Computed values

formula  symmetry  method  result
rhombohedral Cu$_{6}$MgS$_{6}$  R$\bar{3}$m  r²SCAN  resistivity × MFP, worst axis 137 ×10⁻¹⁶ Ω m²
Sr3Zn8Al3  Immm  r²SCAN  resistivity × MFP, worst axis 33.0 ×10⁻¹⁶ Ω m²
MgIr3B  P-62m  r²SCAN  resistivity × MFP, worst axis 31.5 ×10⁻¹⁶ Ω m²
Y5Ir19Si12  P-62m  r²SCAN  resistivity × MFP, worst axis 84.4 ×10⁻¹⁶ Ω m²
orthorhombic UMoB$_{4}$  Cmmm  r²SCAN  resistivity × MFP, worst axis 33.3 ×10⁻¹⁶ Ω m²
TaFeB2  Pnma  r²SCAN  resistivity × MFP, worst axis 38.5 ×10⁻¹⁶ Ω m²
monoclinic SrAu$_{2}$BiSb  P2$_{1}$/m  r2SCAN+rVV10  resistivity × MFP, worst axis 103 ×10⁻¹⁶ Ω m²
Y2MnFeGe2C  Cm  r²SCAN  resistivity × MFP, worst axis 45.9 ×10⁻¹⁶ Ω m²; current spin polarization 37 %
tetragonal MoMnPt$_{6}$  P4/mmm  r²SCAN  resistivity × MFP, worst axis 25.0 ×10⁻¹⁶ Ω m²; current spin polarization 30 %
hexagonal La$_{3}$NiAl$_{3}$Si$_{2}$  P$\bar{6}$2m  r²SCAN  resistivity × MFP, worst axis 34.2 ×10⁻¹⁶ Ω m²
tetragonal V$_{2}$MnRh$_{9}$  P4/mmm  r²SCAN  resistivity × MFP, worst axis 16.9 ×10⁻¹⁶ Ω m²
monoclinic Ni$_{6}$Ga$_{5}$  C2/m  r²SCAN  resistivity × MFP, worst axis 19.8 ×10⁻¹⁶ Ω m²